{"compound": "trisilicon tetranitride", "system": "thin (0001)-oriented layer, ~7 Å thick, outermost N replaced by Sb", "method": "DFT-PBE", "computed minimum direct band gap [eV]": 1.544}
{"compound": "Bi2Sb4Se2Te7", "space_group": "C2/m", "method": "PET-OMat-S+D3(BJ) (machine-learned potential)", "lowest zone-center optical phonon frequency (negative if imaginary) [cm⁻¹]": 38.41}